DFT results

Cs2SrPb2Se4 (space group C2/m), neutral Se vacancy (7-fold site), 27-atom cell, from the pure elements by MACE-MPA-0 (machine-learned potential) → formation energy 2.1 eV
In3P2As (space group P6_3mc, #186) by DFT-r2SCAN → volume 27 Å³ per atom
ScInAl2N4 (space group P3m1, #156), neutral In-on-Sc antisite defect (site 2 of 2), 48-atom cell, μi = μi(pure element) by rVV10 (remark: doubtful: it includes the strain energy of another functional's geometry) → formation energy 3.8 eV
infinite-layer LaNiO2, substitutional Cr impurity at the Ni site, substituted fraction x = 1/8 by DFT-r2SCAN → lattice constant a 3.957 Å, lattice constant c 3.374 Å, mean distance from the doped site to its 4 nearest neighbours 1.956 Å, change in volume per atom 0.529 %
La2InGa (space group P4/mmm, #123), (110) surface plane, slab thickness = 5.4 Å by optB88-vdW (remark: doubtful: it includes the strain energy of another functional's geometry) → surface energy 0.9 J/m²
Pd4Pt4Si3Ge (space group I4mm, #107) by DFT-r2SCAN → formation energy -0.6 eV per atom
NbTeI3 (space group P2/c, #13) by DFT (LDA) → hole mass (harmonic mean over directions) 1.214 m_e
MgVO3 (space group Cmcm, #63), substitutional Cd impurity at the vanadium site, substituted fraction x = 1/8 by DFT-HSE06 → calculated widest gap near the Fermi level 2.544 eV, calculated gap between filled and empty levels 2.544 eV, net spin moment of the cell 5 μB, largest spin moment on one atom 0.799 μB